Calculated properties

Compound  Space group  System  Functional  Remark  Work function [eV]
intermetallic Mg<sub>4</sub>ZnSn<sub>3</sub> (110)  P4/mmm  t<sub>film</sub> = 4.5 Å  GGA-PBEsol  -  3.9
antimony phosphide (SbP)  R3m  two-dimensional structure, 3-layer-thick film  TPSS  doubtful  3.8
CaPdAs2  Cmcm  (001) surface, 9.3 Å film  r²SCAN  -  4.1
intermetallic Ti<sub>2</sub>Mo<sub>2</sub>Rh (110)  I4/mmm  t<sub>film</sub> = 6.6 Å  GGA-PBEsol  -  4.5